Calculated properties

At the ωB97M-V//r2SCAN+rVV10 level, the reaction Hf(CH3)3* + Cl* → Hf vacancy + HfCl(CH3)3(g) at a top Hf atom (originally bonded to 4 O and 3 Cl) on surface-chlorinated monoclinic HfO$_2$($\bar{1}$11) (Cl coverage: 9.2 atoms/nm²) (surface unit cell of 1.31 nm²) (remark: not checked against measurements; includes the strain of a crowded layer; may include a rearrangement of the surface) shows a desorption energy of the etch product of 1.77 eV. According to ωB97M-V//r2SCAN+rVV10, the reaction YH* + 2 F* → Y vacancy + YHF2(g) at a top Y atom (originally bonded to 8 F) on YF$_3$(010) facet (surface unit cell of 1.66 nm²) (remark: not checked against measurements) has a desorption energy of the etch product of 6.55 eV. According to RPBE//r2SCAN+rVV10, the reaction In(CH3COO)3* + 3 H* (on O) → In vacancy holding 3 H + In(CH3COO)3(g) at a top In atom (originally bonded to 5 O) on bare bixbyite In$_2$O$_3$(111) surface (surface unit cell of 1.78 nm²) (remark: not checked against measurements; a state may be metastable) has a desorption energy of the etch product of 1.02 eV. At the rev-vdW-DF2//r2SCAN+rVV10 level, the reaction La(CH3COO)* + 2 Cl* → La vacancy + LaCl2(CH3COO)(g) at a top La atom (originally bonded to 8 Cl) on LaCl3(10-10) (1.96 nm² cell) (remark: not checked against measurements) shows a desorption energy of the etch product of 4.58 eV. According to HSE06-D3(BJ)//r2SCAN+rVV10, the reaction Cu(py)* + I* → Cu vacancy + CuI(py)(g) (py = pyridine) at a top Cu atom (originally bonded to 3 I) on CuI(110) facet (surface unit cell of 1.52 nm²) (remark: not checked against measurements; includes a rearrangement of the surface; the vacancy's form may be peculiar to r2SCAN+rVV10) has a desorption energy of the etch product of 3.59 eV. According to r2SCAN+rVV10, the reaction Hf(CO)* + 4 F* → Hf vacancy + HfF4(CO)(g) at a top Hf atom (originally bonded to 6 F) on amorphous HfF$_4$ (surface unit cell of 1.39 nm²) (remark: not checked against measurements; one site of one small amorphous model) has a desorption energy of the etch product of 3.20 eV. According to r2SCAN+rVV10, the reaction Zr(OCH3)2* + 2 F* → Zr vacancy + ZrF2(OCH3)2(g) at a top Zr atom (originally bonded to already come out onto the surface, 6.4 Å from its site, and has 6 F) on fluorinated monoclinic ZrO2(-111), with 18.0 F per nm² (in a rebuilt form of the surface, 1.33 nm² cell) (remark: not checked against measurements; includes a rearrangement of the surface; the surface has many rebuilt forms, and lower ones may exist; the surface is metastable, as it has a lower form) has a desorption energy of the etch product of 3.37 eV. According to rev-vdW-DF2//r2SCAN+rVV10, the reaction In(py)2* + 3 F* → In vacancy + InF3(py)2(g) (py = pyridine) at a top In atom (originally bonded to 6 F) on InF$_3$(01$\bar{1}$2) facet (surface unit cell of 1.17 nm²) (remark: not checked against measurements; a state may be metastable; crowded by its periodic images) has a desorption energy of the etch product of 3.65 eV. According to HSE06-D3(BJ)//r2SCAN+rVV10, the reaction Cu(CO)* + 2 Cl* → Cu vacancy + CuCl2(CO)(g) at a top Cu atom (originally bonded to 4 Cl) on CuCl$_2$(001) facet (surface unit cell of 1.67 nm²) (remark: not checked against measurements; a lower magnetic state may exist; an electron also moves, which the equation doesn't show; its electronic state is in doubt) has a desorption energy of the etch product of 1.58 eV. At the HSE06-D3(BJ)//r2SCAN+rVV10 level, the reaction Zr(THF)* + 4 F* → Zr vacancy + ZrF4(THF)(g) at a top Zr atom (originally bonded to already come out onto the surface, 6.4 Å from its site, and has 6 F) on fluorinated monoclinic ZrO2(-111), with 18.0 F per nm² (in a rebuilt form of the surface, 1.33 nm² cell) (remark: not checked against measurements; includes a rearrangement of the surface; the surface has many rebuilt forms, and lower ones may exist; the surface is metastable, as it has a lower form) shows a desorption energy of the etch product of 3.11 eV. According to rev-vdW-DF2//r2SCAN+rVV10, the reaction Ca(acac)2* → Ca vacancy + Ca(acac)2(g) at a top Ca atom (originally bonded to 7 F) on CaF$_2$(111) facet (surface unit cell of 1.52 nm²) (remark: not checked against measurements; crowded by its periodic images) has a desorption energy of the etch product of 3.86 eV. At the r2SCAN+rVV10 level, the reaction GaI* + 2 F* → Ga vacancy + GaF2I(g) at a top Ga atom (originally bonded to 5 F) on GaF3(01-12) at its fivefold site (2.01 nm² cell) (remark: not checked against measurements; a state may be metastable) shows a desorption energy of the etch product of 4.47 eV. At the HSE06-D3(BJ)//r2SCAN+rVV10 level, the reaction AlCl3* → Al vacancy + AlCl3(g) at a top Al atom (originally bonded to 4 F and 2 O) on amorphous AlOF (with surface reconstruction, 1.39 nm² surface cell) (remark: not checked against measurements; a state may be metastable; one site of one small amorphous model) shows a desorption energy of the etch product of 4.72 eV. According to RPBE//r2SCAN+rVV10, the reaction Al(hfac)* + 2 F* → Al vacancy + AlF2(hfac)(g) at a top Al atom (originally bonded to 5 F) on amorphous AlF$_3$ (surface unit cell of 1.39 nm²) (remark: not checked against measurements; one site of one small amorphous model) has a desorption energy of the etch product of 1.50 eV. At the rev-vdW-DF2//r2SCAN+rVV10 level, the reaction Cu(CNCH3)2* + Cl* → Cu vacancy + CuCl(CNCH3)2(g) at a top Cu atom (originally bonded to 3 Cl) on CuCl(110) facet (surface unit cell of 1.60 nm²) (remark: not checked against measurements; the whole slab distorted, so it may not be the real surface) shows a desorption energy of the etch product of 2.12 eV. At the rev-vdW-DF2//r2SCAN+rVV10 level, the reaction Zn(CH3CN)2* + 2 Cl* → Zn vacancy + ZnCl2(CH3CN)2(g) at a top Zn atom (originally bonded to 4 Cl) on δ-ZnCl2(100) (1.82 nm² cell) (remark: not checked against measurements; a state may be metastable) shows a desorption energy of the etch product of 2.01 eV.